Calculated properties

| Formula | System | Method | Remark | Result |
|---|---|---|---|---|
| anatase TiO2 | (001) film strained 50% of the way to the lattice of SrVO3, space group I41/amd | HSE06 on r2SCAN+rVV10 geometries | not checked against measurements | theoretical band gap 3.63 eV |
| a 4-layer stack of WSe2 in AbA BaB AcA CaC stacking | sites lettered from the bottom, anions in capitals | rev-vdW-DF2 | not checked against measurements | theoretical band gap 1.07 eV |
| Cd-doped layered hexagonal ZnO (25% of cation sites, layers held flat) | zero stress, one Zn₃₆Cd₁₂O₄₈ special quasirandom structure (SQS) | r2SCAN+rVV10 | the same calculation in HSE06 missed its lab check | theoretical band gap (counting any defect levels) 0.94 eV |
| monoclinic (P21/c) Hf0.75Zr0.25O2 with uncompensated vacancies on 3.12% of the O sites | stress-free, one quasi-random Hf24Zr8O62 cell | HSE06 on r2SCAN+rVV10 geometries | not checked against measurements | theoretical band gap (counting any defect levels) 1.86 eV |
| Pca2_1 ZrO₂:Mo with 12.5% Mo and 6.25% charge-compensating vacancies, both on the cation sublattice | no applied stress, one quasirandom Zr₂₆Mo₄O₆₄ supercell, single-domain homogeneous reversal, Pbcm-mediated, O crossing from one side of the cation planes to the other | HSE06 on r2SCAN+rVV10 geometries | - | theoretical band gap (at the transition state) 2.86 eV |
| Pca2₁ ZrO₂ with Sc on 12.5% and Nb on 12.5% of the cation sites | unstressed, one Zr₂₄Sc₄Nb₄O₆₄ SQS, +P to −P along the lowest unconstrained path located, 32 f.u. switched | HSE06 on r2SCAN+rVV10 geometries | - | theoretical band gap (at the transition state) 4.72 eV |
| Sr₃Ti₂O₇ in the Ruddlesden-Popper structure with 1 substitutional Pb on the Sr sublattice per 2-formula-unit cell | fully relaxed, space group P1 | r2SCAN+rVV10 | not checked against measurements | theoretical band gap 1.73 eV |
| scandium-doped wurtzite AlN (16.7% of cation sites) | (0001)-oriented film at -1% biaxial strain, single Al₄₀Sc₈N₄₈ special quasirandom structure | HSE06 on r2SCAN+rVV10 geometries | this method missed its lab check | theoretical band gap (counting any defect levels) 5.36 eV |
| anatase-type TiO₂ containing 2 oxygen vacancies and 4 Ti-site Ga for every 8 formula units | most stable arrangement identified, P1 cell fully relaxed at 0 GPa | r2SCAN+rVV10 | not checked against measurements; the anatase cell is probably only metastable; the anatase cell is partly reconstructed | theoretical band gap 3.32 eV |
| HfO₂ in the antipolar Pbca structure, dual-substituted on the cation sublattice with 12.5% Ga and 12.5% Ta | zero stress, one Hf₂₄Ga₄Ta₄O₆₄ special quasirandom structure (SQS) | HSE06 on r2SCAN+rVV10 geometries | not checked against measurements | theoretical band gap (counting any defect levels) 5.17 eV |
| o-HfO₂ (Pca2₁, polar) with 1.56% of O sites vacant and uncompensated | Hf₃₂O₆₃ supercell, +2% biaxial strain in the (001) film plane | HSE06 on r2SCAN+rVV10 geometries | not checked against measurements | theoretical band gap (counting any defect levels) 2.65 eV |
| tetragonal (P42/nmc) HfO2 with La on 3.12% of the cation sites and Nb on 3.12% of the cation sites | stress-free, one quasi-random Hf30LaNbO64 cell | HSE06 | not checked against measurements; the tetragonal cell is distorted, and is tetragonal only on average | theoretical band gap (counting any defect levels) 4.85 eV |
| perovskite (SrTiO₃)_8 containing 6 substitutional Ba at Sr positions | SQS, no configurational averaging, zero stress, space group: Cm | HSE06 on r2SCAN+rVV10 geometries | not checked against measurements | theoretical band gap 3.73 eV |
| polar orthorhombic (Pca21) Hf0.5Zr0.5O2 with uncompensated vacancies on 1.56% of the O sites | (001) film at -2% biaxial strain, one quasi-random Hf16Zr16O63 cell, uniform polarization reversal through the tetragonal structure | HSE06 on r2SCAN+rVV10 geometries | - | theoretical band gap (at the transition state) 2.32 eV |
| Pca2₁ Hf₀.₅Zr₀.₅O₂ with La on 6.25% and Ta on 6.25% of the cation sites | (001)-oriented film at -2% biaxial strain, single Hf₁₄Zr₁₄La₂Ta₂O₆₄ special quasirandom structure | HSE06 on r2SCAN+rVV10 geometries | not checked against measurements | theoretical band gap (counting any defect levels) 5.25 eV |
| perovskite (SrTiO₃)_4 containing 1 substitutional Zr at Ti positions | (001)-oriented film under +1% biaxial strain, space group P1 | LDA | not checked against measurements; for one orientation of the dopants | theoretical band gap 2.46 eV |